An O atom (bonded to 4 Zn; 3.74 Å from the defect) at an O vacancy holding two H (charge +2; as one H on metal and a hydroxyl; the missing O was bonded to 1 Ga and 3 Zn; nearest metals Ga at 1.7 Å, Zn at 2.0 Å, Zn at 2.1 Å, Zn at 2.4 Å and Ga at 3.3 Å) in amorphous oxide with a metal composition of In:Ga:Zn = 1:3:6 was studied in HSE06 on r2SCAN geometries (remark: such values missed their lab check; a learned potential made the glass; includes a lasting rearrangement of the glass; the sign means little, as η is near 1), where its quadrupole coupling C_Q of ¹⁷O equals -2.65 MHz.
A Ga atom (bonded to 4 O at 1.83 to 1.91 Å) in amorphous oxide with a metal composition of In:Ga:Zn = 2:2:1 (defect-free, quenched sample 1) was studied in LAK on r2SCAN geometries (remark: such values missed their lab check; a learned potential made the glass), where its quadrupole coupling C_Q of ⁷¹Ga equals 15.8 MHz.
Within PBEsol on rescaled r2SCAN geometries, a free-standing [100] nanowire (d = 1.01 nm) of TaAs in I4_1md (16 atoms per repeat, as Ta8As8) (remark: partly reconstructed from the ideal cut) is found to have a density of states at the Fermi level of 0.551 states/(eV atom).
Within ωB97M-V//ωB97X-D3(BJ), dissociative electron attachment to gas-phase CF3CH2I forming CH2I⁻ and CF3 (parent molecule: 1,1,1-trifluoro-2-iodoethane) (remark: not checked against measurements) is found to have a thermochemical threshold energy at 0 K of 3.05 eV.
H2O adsorbed on a full inhibitor layer of (dimethylamino)trimethylsilane (bound by SiMe3(NMe2) + H* → SiC3H9* + C2H7N; 0.7 per nm²) on methylated amorphous SiO2 with 2.8 Si-CH3/nm² and 1.4 OH/nm² (model of SiOCH) (1.45 nm² cell) was studied in transition-state theory on rev-vdW-DF2//r2SCAN+rVV10 (remark: r2SCAN+rVV10 missed its lab check on layers' densities and losses; one patch of a glass that a learned potential made; the slab may have a lower form), where its Arrhenius activation energy of molecular desorption (250 °C) equals 0.17 eV, its log10 of the rate constant of molecular desorption in s⁻¹ (150 °C) equals 12.4, its log10 of the rate constant of molecular desorption in s⁻¹ (250 °C) equals 12.8, its log10 of the rate constant of molecular desorption in s⁻¹ (350 °C) equals 13.0 and its log10 of the rate constant of molecular desorption in s⁻¹ (450 °C) equals 13.2.
wurtzite Al0.83Sc0.17N with Lu on 8.33% of the cation sites (stress-free, one quasi-random Al36Sc8Lu4N48 cell) was studied in DFT-PBEsol (remark: the same calculation in HSE06 missed its lab check), where its calculated band gap (counting any defect levels) equals 3.53 eV.
Within DFT (r2SCAN), a C dangling bond (backed by three Si) near the interface of SiO2 on the polar faces of 4H-SiC (0.8 Å into the 4H-SiC from interface 2, the C face, (000-1), of 4H-SiC against SiO2, total charge +1, reaction: among the atoms of C-H + H in a bond of the channel, a step that breaks C-H and Si-H and forms C-H and C-Si) (remark: one path at one site in one model; the reactants have a lower arrangement; the products have a lower arrangement; the same calculation in HSE06 missed its lab check) is found to have a reaction energy (final less initial state) of -0.20 eV.
Within RPBE//rev-vdW-DF2, Rh(CH2CHCH)(CO)2* dissociation into Rh(CO)2* and CH2CHCH* on the Al/Rh-terminated RhAl(110) surface (remark: the saddle has no imaginary mode on a rigid slab) is found to have an activation barrier from the adsorbed reactant of 0.64 eV.